Computed values

Task: estimate the PBEsol result for Ga₂AlN₂P in Imm2, orthorhombic (under biaxial strain of -0.5% in the (010) plane).
Answer: median photon energy hν for optical transitions 5.570 eV, ΔE vs. the undeformed cell 0.637 meV per atom and average of the two in-plane principal stresses (tension taken as positive) -1.418 GPa

Q: What does HISS give for HfPtIn₅ in P4/mmm, tetragonal?
A: The calculated energy gap is 0.0 eV.

Q: What does HSE06 give for Ni5GaP in P4/mmm?
A: The average DOS within approximately ±0.2 eV of the Fermi level is 0.097 states/eV per atom.

Q: What does PBEsol give for Au₂CuGe₄ in R3̄m, rhombohedral (remark: without LO-TO splitting)?
A: The highest optical phonon frequency at Γ is 227 1/cm.

Task: estimate the r2SCAN result for InGaAl₃P₅ in R3m, rhombohedral.
Answer: unit cell dimension a 3.924 Å, lattice parameter c 48.21 Å, density ρ 3.258 g/cm^3, average nearest-neighbor distance 2.379 Å, distance from phosphorus to the closest atom in its first coordination shell 2.349 Å and maximum first-shell bond length around phosphorus 2.545 Å

Task: estimate the HISS result for Nb₆MnTl in Pm3̄, cubic.
Answer: average DOS within approximately ±0.2 eV of the Fermi level 0.507 states/eV per atom

Task: estimate the GFN1-xTB (tight binding) result for cooperite (PtS) (remark: doubtful: it relaxed to a cell whose proportions differ from the given one's by over 8%).
Answer: lowest zone-center optical phonon frequency (negative if imaginary) 75.98 1/cm

Task: estimate the PBEsol result for CaH₂ in Fm3̄m, cubic (under biaxial strain of -1% in the (001) plane).
Answer: ΔE vs. the undeformed cell 1.009 meV per atom and average of the two in-plane principal stresses (tension taken as positive) -1.086 GPa

Q: What does r2SCAN give for La5InSe4 in I4/m (+2% uniaxial strain along [110], other dimensions held)?
A: The average DOS within approximately ±0.2 eV of the Fermi level is 0.454 states/eV per atom, the ΔE vs. the undeformed cell is 4.208 meV per atom and the uniaxial stress σ (positive in tension) is 2.231 GPa.

Task: estimate the HSE06 result for La₄SbP₂Te in P2/m, monoclinic.
Answer: average DOS within approximately ±0.2 eV of the Fermi level 0.275 states/eV per atom, G_VRH 40.37 GPa, VRH Young's modulus 101.0 GPa, Hill-averaged Poisson ratio 0.251, longitudinal sound velocity vl (polycrystalline) 4.550 km/s and aggregate shear-wave velocity VS 2.623 km/s

Task: estimate the PBEsol result for Ba3V2O8 in R-3m (+1% uniaxial strain along [1-100], other dimensions held).
Answer: strong optical absorption onset E_onset at 10 μm⁻¹ 3.938 eV, reflectance R at λ = 589 nm 14.99 %, real refractive index (589 nm) 2.264, imaginary part of the refractive index at 589 nm 0.000, real refractive index (193 nm) 2.506 and imaginary part of the refractive index at 193 nm 1.088

Task: estimate the r2SCAN result for SrLuF5 in C2/c.
Answer: E_form -4.4 eV per atom